DFT results

tetragonal VTa2O6 (P42/mnm), phosphorus at the oxygen position (P_O) (site 2 of 2), 1/24 substitution by HISS (remark: not the ground state; doubtful) -> computed widest DOS gap near the Fermi level EF 1.490 eV
2H-AlCuO2 by HISS -> computed widest DOS gap near the Fermi level EF 4.431 eV, computed energy gap between occupied and unoccupied states 4.431 eV
rhombohedral AcNaTe2 (R-3m) by HSEsol -> computed widest DOS gap near the Fermi level EF 2.331 eV, computed energy gap between occupied and unoccupied states 2.331 eV
AuAlS2 (C2/c) by HSE06 -> computed widest DOS gap near the Fermi level EF 1.545 eV, computed energy gap between occupied and unoccupied states 1.545 eV